When the boron–phosphorus complex (BC–PSi) in 4H-SiC (P6_3mc) (4H polytype, charge +1, spin 1/2, on the quasi-cubic site of C and the quasi-cubic site of Si, about C1 symmetry, nucleus: Si with 3 C at 1.87 to 1.90 Å and 1 B at 2.02 Å, 2.02 Å from the atom with the most spin) is calculated with hybrid DFT (HSE06) (remark: the isotropic part lacks core polarization), the isotropic ²⁹Si hyperfine coupling a is -3.25 MHz and the axial ²⁹Si hyperfine coupling b (A∥ = a + 2b) is -16.3 MHz.

When the gallium–manganese complex (Ga_{Si}–Mn_{i}) in diamond cubic Si (charge 0, spin 2, about Cs symmetry, nucleus: Si with 4 Si at 2.34 to 2.43 Å and 1 Mn at 2.45 Å, 2.45 Å from the atom with the most spin) is calculated with DD-PBE0 on HSE06 geometries (remark: the isotropic part lacks core polarization), the isotropic ²⁹Si hyperfine coupling a is 13.0 MHz and the axial ²⁹Si hyperfine coupling b (A∥ = a + 2b) is 1.23 MHz.